Computed values

crystal  space group  functional  B_0 [GPa]  experiment
ScPt₂Ga₇  I4/mmm, tetragonal  r²SCAN  109  -
zirconium(IV) molybdate (ZrMo₂O₈)  P3̄m1, trigonal  r²SCAN  29  ZrMo2O8 (ε): bulk modulus = 74 GPa
YScAgZn  F4̄3m, cubic  r²SCAN  76  -
RhZnGa  Pmmm, orthorhombic  r²SCAN  132  -
Zr₃AlB₄  Pmmm, orthorhombic  r²SCAN  184  -
Pd₃Zn  I4/mmm, tetragonal  r²SCAN  170  -
NbIrZn2  F-43m  r²SCAN  197  -
Mg₄PdAg₃  P4/mmm, tetragonal  r²SCAN  77  -